Simulation summary

- rhombohedral Co2 Ga1 Ge1 Rh4 (space group R-3m): GGA-PBE calculated bandgap energy 0.00 eV
- hexagonal As1 Ru1 Zr1 (space group P-62m): r2SCAN meta-GGA heat of formation -0.94 eV per atom
- IrIn2 (space group Fm-3m): r2SCAN meta-GGA net magnetization 0.00 Bohr magnetons per atom
- cubic Ac1 Hg2 In1 (space group Fm-3m): r2SCAN meta-GGA net magnetization 0.00 Bohr magnetons per atom